Calculated properties

* reaction Rh(C2H4)2(acac)* → Rh(C2H4)2* + acac* on Rh(111) precovered with 11.4 Al per nm², 1.57 nm² cell, acac: acetylacetonate: rev-vdW-DF2 (remark: this method missed its lab check on clean surfaces' barriers; the surface itself rearranges; it may split as it lands; the layer has a lower arrangement that the search missed; the search may have missed a lower arrangement of the layer) transition-state energy relative to the adsorbed reactant 0.53 eV
* reaction Ir(C2H4)2(acac)* → Ir(CH3C(O)CC(CH3)O)(C2H4)2* + H* on Ir(111) precovered with 5.6 CO per nm², 1.61 nm² cell, acac: acetylacetonate: r²SCAN+rVV10//rev-vdW-DF2 (remark: the same calculation in rev-vdW-DF2 missed its lab check on clean surfaces' barriers; the barrier may be too high, as the path starts above the reactants' lowest state) transition-state energy relative to the adsorbed reactant 0.84 eV, transition-state energy relative to the gas-phase reactant -1.41 eV
* the reaction RuCp2* → Ru(Cp)* + (Cp)* on Ru(0001) precovered with 3.8 CO per nm², 1.59 nm² cell: RPBE//rev-vdW-DF2 (remark: the saddle is mainly another motion than the bond's breaking; the reactant is unbound in this method, so this means little) transition-state energy relative to the adsorbed reactant 1.52 eV